Computed values

formula & symmetry & case & theory & result \\
\hline
Co2AlSi & Fm-3m & spins alternating (001) planes & r²SCAN & magnetic moment 0.00 μB/atom \\
Cr6InSi & Pm-3 & +1% biaxial strain in the (001) plane & r2SCAN+rVV10 & density of states within about 0.2 eV of the Fermi level 0.636 states/eV per atom \\
orthorhombic NiPd₃Ti₂Ge₃ & Amm2 & - & PET-MAD-S 1.6 (machine-learned potential) & volume 15.1 Å³/atom \\
Pt2RuNiSi4 & Pm & - & MACE-MPA-0 (machine-learned potential) & shear modulus (Hill average) 80.26 GPa; Young's modulus (Hill average) 211.0 GPa; Poisson's ratio (Hill average) 0.314; longitudinal speed of sound in a polycrystal 5.531 km/s; transverse speed of sound in a polycrystal 2.878 km/s; elastic Debye temperature 396.1 K \\